{"formula": "Sc5Ta5Ge6", "sg": "Pm", "case": "Bi substituting for Ge (site 3 of 6), 16.7% Bi", "xc": "r²SCAN", "unit-cell edge length a [Å]": 7.910, "lattice parameter b [Å]": 5.488, "c-axis length [Å]": 7.900, "doped-site bond distance d_avg, averaged over the 11 nearest neighbours [Å]": 2.960, "relative change in mean atomic volume [%]": 3.849}
{"formula": "MgCuZn", "sg": "Imma", "case": "cadmium substituting for magnesium, x_Cd = 12.5%", "xc": "PBEsol", "unit-cell edge length a [Å]": 5.000, "lattice parameter b [Å]": 5.044, "c-axis length [Å]": 7.003, "doped-site bond distance d_avg, averaged over the 16 nearest neighbours [Å]": 2.967, "relative change in mean atomic volume [%]": -0.079}